Formula; Space group; System; Theory; Remark; Degree of antisite disorder at T = 1000 K from an ML-potential cluster expansion rescaled to DFT [%]; Chemical ordering energy from a cluster expansion fitted to a machine-learning potential and rescaled to DFT [meV per atom]
CdZnAs4; Pc; pair: Cd Zn; PET-MAD, in a cluster expansion on structures that the potential relaxed and DFT didn't; not scaled to DFT; 49.9; 0.0